{"compound": "Hf2 Ni1 Zn1", "space_group": "#123", "method": "r2SCAN", "permittivity at 633 nm (ε1)": 2.7, "permittivity at 633 nm (ε2)": 17}